Simulation summary

| formula | system | method | remark | peak energy of the O K-edge absorption (5th of 5 peaks) [eV] |
|---|---|---|---|---|
| amorphous In-Ga mixed oxide with a molar In-to-Ga ratio of 2:1 | O atom (neighbours Ga at 1.93 Å (which has 5 O), In at 2.13 Å (5 O), In at 2.14 Å (5 O); 2.8 Å from the defect) at an O vacancy (charge 0; the missing O was bonded to 2 In and 1 Ga; nearest metals Ga at 1.7 Å, In at 1.9 Å, In at 2.4 Å, In at 3.0 Å and Ga at 3.1 Å), 1 eV broadening, energies calibrated against the measured ZnO peak | r²SCAN with half a core hole | such values missed their lab check; a learned potential made the glass | 546.7 |
| amorphous indium gallium zinc oxide with an atomic ratio of In:Ga:Zn = 10:1:1 | O atom (neighbours In at 2.01 Å (which has 6 O), In at 2.10 Å (6 O), In at 2.11 Å (6 O)), pristine, quenched model 7, 1 eV broadening, energies calibrated against the measured ZnO peak | r²SCAN with a full core hole | such values missed their lab check; a learned potential made the glass | 546.2 |
| amorphous InGaZnO4 generated with a cooling rate of 270 K/ps | O atom (neighbours Zn at 1.86 Å (which has 3 O), Ga at 1.92 Å (4 O), Zn at 2.14 Å (5 O), In at 2.27 Å (5 O); 3.47 Å from the defect) at an O vacancy (charge +2; the missing O was bonded to 1 In and 2 Zn; nearest metals Zn at 2.6 Å, Zn at 2.7 Å, In at 3.1 Å, Zn at 3.5 Å and Ga at 3.6 Å), 1 eV broadening, energies calibrated against the measured ZnO peak | r²SCAN with half a core hole | such values missed their lab check; a learned potential made the glass; includes a lasting rearrangement of the glass | 546.0 |
| amorphous indium gallium zinc oxide with an atomic ratio of In:Ga:Zn = 2:1:3 | O atom (neighbours Ga at 1.91 Å (which has 4 O), Zn at 2.00 Å (4 O), Zn at 2.11 Å (4 O), In at 2.17 Å (4 O)), pristine, quenched model 3, 1 eV broadening, energies calibrated against the measured ZnO peak | LAK with a full core hole on r²SCAN geometries | such values missed their lab check; a learned potential made the glass | 547.1 |